Calculated properties

crystal, space group, method, result
Mg2 P1 Pd6, Immm, r2SCAN, ε2 at 3 eV excluding the intraband (Drude) term 9.2; ε2 at 5 eV excluding the intraband (Drude) term 5.6
Al1 Au3 Mg1, Pmmm, r2SCAN, ε2 at 3 eV excluding the intraband (Drude) term 5.5; ε2 at 5 eV excluding the intraband (Drude) term 3.9
Al8 Hf1 Sc3, P3m1, r2SCAN, ε2 at 0.5 eV excluding the intraband (Drude) term 71; ε2 at 0.75 eV excluding the intraband (Drude) term 43; ε2 at 1 eV excluding the intraband (Drude) term 41; ε2 at 1.25 eV excluding the intraband (Drude) term 30; ε2 at 1.5 eV excluding the intraband (Drude) term 27; ε2 at 2 eV excluding the intraband (Drude) term 29
Al2 Cu2 Hf1 Ni2 Ti1, P-4m2, r2SCAN, ε2 at 3 eV excluding the intraband (Drude) term 14; ε2 at 5 eV excluding the intraband (Drude) term 11
Be15 Hf2 Ni2, R-3m, r2SCAN, ε2 at 0.5 eV excluding the intraband (Drude) term 101; ε2 at 0.75 eV excluding the intraband (Drude) term 49; ε2 at 1 eV excluding the intraband (Drude) term 40; ε2 at 1.25 eV excluding the intraband (Drude) term 31; ε2 at 1.5 eV excluding the intraband (Drude) term 25; ε2 at 2 eV excluding the intraband (Drude) term 16
Ag1 Au1 Cu2, P4/mmm, r2SCAN, ε2 at 0.5 eV excluding the intraband (Drude) term 37; ε2 at 0.75 eV excluding the intraband (Drude) term 22; ε2 at 1 eV excluding the intraband (Drude) term 9.0; ε2 at 1.25 eV excluding the intraband (Drude) term 3.8; ε2 at 1.5 eV excluding the intraband (Drude) term 1.9; ε2 at 2 eV excluding the intraband (Drude) term 4.7
Ga1 Pt1 Sc1 Zr1, Amm2, r2SCAN, ε2 at 3 eV excluding the intraband (Drude) term 12; ε2 at 5 eV excluding the intraband (Drude) term 8.9
HfRhPt6, P4/mmm, r2SCAN, ε2 at 0.5 eV excluding the intraband (Drude) term 102; ε2 at 0.75 eV excluding the intraband (Drude) term 76; ε2 at 1 eV excluding the intraband (Drude) term 42; ε2 at 1.25 eV excluding the intraband (Drude) term 30; ε2 at 1.5 eV excluding the intraband (Drude) term 27; ε2 at 2 eV excluding the intraband (Drude) term 31
Mg8RhBi2, C2/m, r2SCAN, ε2 at 3 eV excluding the intraband (Drude) term 17; ε2 at 5 eV excluding the intraband (Drude) term 4.4
Al1 Ni1 Pd1 Zr1, P6_3mc, r2SCAN, ε2 at 0.5 eV excluding the intraband (Drude) term 26; ε2 at 0.75 eV excluding the intraband (Drude) term 33; ε2 at 1 eV excluding the intraband (Drude) term 22; ε2 at 1.25 eV excluding the intraband (Drude) term 15; ε2 at 1.5 eV excluding the intraband (Drude) term 14; ε2 at 2 eV excluding the intraband (Drude) term 13
IrVSe4, Cm, r2SCAN+rVV10, ε2 at 0.5 eV excluding the intraband (Drude) term 8.8; ε2 at 0.75 eV excluding the intraband (Drude) term 18; ε2 at 1 eV excluding the intraband (Drude) term 7.4; ε2 at 1.25 eV excluding the intraband (Drude) term 4.6; ε2 at 1.5 eV excluding the intraband (Drude) term 6.5; ε2 at 2 eV excluding the intraband (Drude) term 11
Ag1 Bi2 Se4, C2/m, r2SCAN+rVV10, ε2 at 0.5 eV excluding the intraband (Drude) term 21; ε2 at 0.75 eV excluding the intraband (Drude) term 11; ε2 at 1 eV excluding the intraband (Drude) term 7.3; ε2 at 1.25 eV excluding the intraband (Drude) term 5.4; ε2 at 1.5 eV excluding the intraband (Drude) term 6.6; ε2 at 2 eV excluding the intraband (Drude) term 6.5
In5 Mg1 Ni1, P4/mmm, r2SCAN, ε2 at 0.5 eV excluding the intraband (Drude) term 136; ε2 at 0.75 eV excluding the intraband (Drude) term 67; ε2 at 1 eV excluding the intraband (Drude) term 45; ε2 at 1.25 eV excluding the intraband (Drude) term 33; ε2 at 1.5 eV excluding the intraband (Drude) term 32; ε2 at 2 eV excluding the intraband (Drude) term 25
Ni2ZrSn, Fm-3m, r2SCAN, ε2 at 3 eV excluding the intraband (Drude) term 15; ε2 at 5 eV excluding the intraband (Drude) term 11
Al3 Pd2, I4/mmm, r2SCAN, ε2 at 0.5 eV excluding the intraband (Drude) term 34; ε2 at 0.75 eV excluding the intraband (Drude) term 30; ε2 at 1 eV excluding the intraband (Drude) term 26; ε2 at 1.25 eV excluding the intraband (Drude) term 20; ε2 at 1.5 eV excluding the intraband (Drude) term 13; ε2 at 2 eV excluding the intraband (Drude) term 22
Cu5 Pd6 Sb1, Cmmm, r2SCAN, ε2 at 0.5 eV excluding the intraband (Drude) term 70; ε2 at 0.75 eV excluding the intraband (Drude) term 44; ε2 at 1 eV excluding the intraband (Drude) term 30; ε2 at 1.25 eV excluding the intraband (Drude) term 28; ε2 at 1.5 eV excluding the intraband (Drude) term 23; ε2 at 2 eV excluding the intraband (Drude) term 18